Computed values

DFT-r2SCAN run on MoFe2Pt [I-4m2] (remark: doubtful) finished: density of electronic states g(E) within roughly 0.2 eV on either side of the Fermi level = 0.687 states/eV per atom, average Fermi velocity = 2.945 10⁵ m/s, degree of spin polarisation around EF = -18.97 %, maximum spin magnetic moment on a single atom = 2.761 Bohr magnetons, μ_orb of the most magnetic element = 0.061 Bohr magnetons
DFT-PBEsol run on PtO2F [C2221] finished: density of electronic states g(E) within roughly 0.2 eV on either side of the Fermi level = 0.725 states/eV per atom, shear modulus (VRH average) = 12.74 GPa, E_Hill = 31.10 GPa, Hill-averaged Poisson ratio = 0.221, speed of sound (longitudinal, polycrystalline) = 2.178 km s⁻¹, transverse wave speed cT in a polycrystalline solid = 1.304 km s⁻¹
BLYP run on AgMnTe2 (silver manganese telluride) [R3m] (remark: not the ground state) finished: density of electronic states g(E) within roughly 0.2 eV on either side of the Fermi level = 0.474 states/eV per atom, average Fermi velocity = 3.811 10⁵ m/s, degree of spin polarisation around EF = 54.32 %, maximum spin magnetic moment on a single atom = 3.933 Bohr magnetons
PBEsol+SOC run on Fe-Co-Rh compound Fe4CoRh [F-43m] finished: density of electronic states g(E) within roughly 0.2 eV on either side of the Fermi level = 1.377 states/eV per atom, maximum spin magnetic moment on a single atom = 2.152 Bohr magnetons, largest absolute orbital contribution to an atom's magnetic moment = 0.128 Bohr magnetons
BLYP run on hcp Ru [P63/mmc] finished: density of electronic states g(E) within roughly 0.2 eV on either side of the Fermi level = 0.894 states/eV per atom, average Fermi velocity = 6.329 10⁵ m/s
optB88-vdW run on Ni3Te4 (nickel telluride) [R-3m], at 15 GPa finished: density of electronic states g(E) within roughly 0.2 eV on either side of the Fermi level = 0.630 states/eV per atom
DFT (LDA) run on C15 ZrMo2 finished: density of electronic states g(E) within roughly 0.2 eV on either side of the Fermi level = 0.544 states/eV per atom
r2SCAN-L run on Ag2CuInS4 (silver copper indium sulfide) [I-42m], +1.6% biaxial strain in the (001) plane, other dimensions held (remark: doubtful: the average over energy may be far from the value at the Fermi level itself, and can even change the other way) finished: density of electronic states g(E) within roughly 0.2 eV on either side of the Fermi level = 0.771 states/eV per atom